According to TM, UFe2Si2 in I4/mmm (biaxial ε_∥ = +0.75%, (001) plane) has a total magnetic moment per atom of 0.23 μB/atom.